Simulation summary

Sc(C2H4)Cl2 on the Al/Sc-terminated (111) surface of Al3Sc by rev-vdW-DF2 → maximum C-H bond length within the adsorbate 1.12 Å, intra-adsorbate Sc–C bond length 2.40 Å, intra-adsorbate C–C bond length 1.53 Å, intra-adsorbate Sc–Cl bond length 2.50 Å
Si(100)-(2×1) with two F atoms per dimer, one at each end, Ga atom (in C4H10Ga; bonded to 2 C, and to F of the surface) of reacted GaEt3 (split into C4H10FGa (with F from the slab, with no bond to the surface) and C2H5 (on Si)), adsorbate coverage of 0.85 per nm² by PBEsol ΔSCF on r2SCAN+rVV10 geometries (remark: not checked against measurements; other products may be lower) → core-level Ga 2p3/2 binding-energy shift (relative to Ga bonded to 3 C in gaseous GaEt3) 0.69 eV
amorphous InGaZnO4 with 6.9 OH per nm², surface O atom (bonded to Ga and In, and to In of the adsorbate; 0.5 Å below the adsorbate-free surface's top heavy atom) beside the adsorbed product of the step O-In(acac)2* + H2O → O-In(OH)(acac)* + Hacac (earlier: In(acac)3 binds at O-H and loses acac as Hacac), coverage 0.86 per nm² by r2SCAN+rVV10 (remark: one small patch, and a learned potential made the glass; the surface is metastable, as it has a lower form; the product may have lower forms) → d(O–Ga) 1.89 Å, d(O–In) 2.05 Å, surface–adsorbate O–In bond length 2.09 Å
one additional Al atom in an H-free amorphous SiOC network with 9% C, q = +2 e, Fermi level in mid-gap, arithmetic mean over the global-minimum sites of the cells by HSE06 on r2SCAN geometries (remark: not checked against measurements; the glass is a bond-switching model; the glass settled further in some cells) → solution energy relative to a free Al atom -1.55 eV